Computed values

Crystal, System, Theory, d_avg of the bonds involved in the stretching mode [Å]
α-cristobalite SiO2(101) with 4.9 single silanols per nm², "band of the antisymmetric Si-O stretch of O bonded to two Si (one mode per cell) at the reacting site before the step O-SiMe3* + BCl3 → O-BCl2* + SiMe3Cl (earlier: SiMe3(NMe2) binds at O-H and loses NMe2 as HNMe2), 1.6 nm² cell", DFT-PBEsol, 1.637